Task: estimate the DFT-r2SCAN result for Cr migration by the interstitial mechanism in HfO2 (Pca21) (path: the lowest for long-range travel along one line, charge 0) (remark: a change of spin could lower the barrier; not checked against measurements).
Answer: migration barrier 2.31 eV and migration volume (positive if pressure raises the barrier) 5.7 Å³